Task: estimate the r2SCAN+rVV10//rev-vdW-DF2 result for the surface reaction CH3I* → CH3* + I* over ZrSi2(021), Si-terminated, axes c < a < b (remark: not checked against measurements).
Answer: reaction energy (each species adsorbed separately) -2.45 eV

Task: estimate the r2SCAN+rVV10 result for the reaction O-Ga(NMe2)2* + H2O → O-Ga(NMe2)(OH)* + HNMe2 (co-reactant's ligand exchange; following O-H* + Ga(NMe2)3 → O-Ga(NMe2)2* + HNMe2; the grafted Ga is bonded to one O and one OH of the surface) on hydroxylated β-Ga2O3(010) surface (5.8 terminal OH nm⁻², 5.8 bridging OH nm⁻²) (1.37 nm² supercell) (remark: not checked against measurements; other bonds change too).
Answer: reaction energy (from the separated reactants to the separated products) -0.02 eV and desorption energy of the gaseous product 0.87 eV

Task: estimate the optB88-vdW//rev-vdW-DF2 result for the reaction CH3CH2CHC* → CH3CHCHC* + H* on Ir(100) (remark: not checked against measurements).
Answer: reaction energy (each species adsorbed separately) -0.30 eV

Task: estimate the rev-vdW-DF2//r2SCAN+rVV10 result for the etch step (*N)(*O)2Si(NH2) + HF(g) → (*N)(*O)SiF(NH2) + *OH (HF breaking the Si-O back bond) on amorphous Si2N2O terminated with 1.7 NH2, 3.4 OH and 3.4 NH groups per nm² (at the silicon atom that originally has 1.63 and 1.64 Å Si-O bonds and 1.71 and 1.72 Å Si-N bonds, losing the 1.63 Å bond, 1.18 nm² per cell) (remark: not checked against measurements; its edge-sharing tetrahedra may be unusually reactive; one patch of a glass that a learned potential made; one site of one small amorphous model; the surface is metastable, as it has a lower form).
Answer: reaction energy (from the separated reactants to the product) -0.27 eV

Task: estimate the rev-vdW-DF2 result for the reaction CH3CH2OH* → CH3CH2O* + H* on Ru(0001) precovered with 5.9 Cl per nm² (1.02 nm² cell) (remark: not checked against measurements).
Answer: reaction energy (each species adsorbed separately) 0.03 eV

Task: estimate the optB88-vdW//rev-vdW-DF2 result for the bond-breaking step SiHCH3* → CH3* + SiH* on the Mo/Si-terminated (110) slab of tetragonal MoSi2 (remark: not checked against measurements).
Answer: reaction energy (each species adsorbed separately) 0.58 eV

Task: estimate the HSE06-D3(BJ)//r2SCAN+rVV10 result for the etch step Cl2(g) → Cl (on 1 Ga) + Cl (on 1 Sb) (Cl2 breaking its Cl-Cl bond) on clean GaSb(110) surface (cell area 1.58 nm²) (remark: not checked against measurements).
Answer: reaction energy (from the separated reactants to the product) -3.24 eV

Q: What does rev-vdW-DF2 give for the bond scission of adsorbed CH3NC(CH3)NCH2O that gives CH3NC(CH3)NCH2* and O* on copper (111) (remark: not checked against measurements)?
A: The reaction energy (each species adsorbed separately) is 0.73 eV.

Task: estimate the optB88-vdW//rev-vdW-DF2 result for SiH3Cl(ad) → SiH3(ad) + Cl(ad) on Co/Si-terminated CoSi(100) precovered with CH2CHCH2 at 3.4 × 10¹⁴ cm⁻² (supercell area of 1.17 nm²) (remark: not checked against measurements; the layer rearranges into a higher form than its reference, and a lower one may exist; it may split as it lands).
Answer: reaction energy (each species adsorbed separately) -0.23 eV

Task: estimate the r2SCAN on r2SCAN+rVV10 geometries result for the reaction Al-N + CH3OH → Al-OCH3 + H-N of one molecule with one Al-N bond in AlN with an amorphous structure (search over bonds of this kind, lowest result) (remark: the same calculation in r2SCAN+rVV10 missed its lab check on reaction energies; a learned potential made the glass; the search is unsure in glasses with a metal).
Answer: reaction energy (from the free gas and the empty glass, negative if favourable) 1.51 eV

Q: What does r2SCAN+rVV10//rev-vdW-DF2 give for the reaction Ni(CH2CHCH2)(Cp)* + H* → Ni(CH2CHCH2)* + CpH* on Al-terminated NiAl(100) (remark: this method puts whole depositions too far uphill)?
A: The reaction energy (each species adsorbed separately) is -1.12 eV.

Task: estimate the rev-vdW-DF2 result for the elementary step CH3CCH2* → CH3C* + CH2* over Al/Cu-terminated CuAl2(101) (θ phase) (remark: not checked against measurements).
Answer: reaction energy (each species adsorbed separately) 0.98 eV

Q: What does RPBE//rev-vdW-DF2 give for the elementary reaction HfF4(ads) + SiCl3(ads) → HfF3(ads) + SiCl3F(ads) on the Si-terminated (210) surface of HfSi in the b < c < a setting (remark: this method puts whole depositions too far uphill)?
A: The reaction energy (each species adsorbed separately) is 1.66 eV.

Task: estimate the RPBE//rev-vdW-DF2 result for the dissociation of adsorbed Si2H6 into adsorbed SiH3SiH2 and H on the Br-covered, Si-terminated Mo3Si(110) surface (7.4 Br nm⁻²) (supercell area of 1.35 nm²) (remark: not checked against measurements; the layer rearranges into a higher form than its reference, and a lower one may exist; an adsorbed state may be short-lived).
Answer: reaction energy (each species adsorbed separately) 1.01 eV

Q: What does r2SCAN+rVV10//rev-vdW-DF2 give for Mo(HCl)(NH2)Cl4_ads → Mo(NH2)Cl4_ads + HCl_ads on Mo2N(001) (β phase, Mo/N surface termination) (remark: this method puts whole depositions too far uphill; may include the slab's own magnetism)?
A: The reaction energy (each species adsorbed separately) is -2.00 eV.

Q: What does rev-vdW-DF2//r2SCAN+rVV10 give for the etch step O3(g) → O (on 1 Se) + O2 (near the surface, with no covalent bond to it) (O3 breaking its O-O bond) on monolayer WSe2 sheet (1.51 nm² supercell) (remark: not checked against measurements; its electronic state is in doubt)?
A: The reaction energy (from the separated reactants to the product) is -1.02 eV.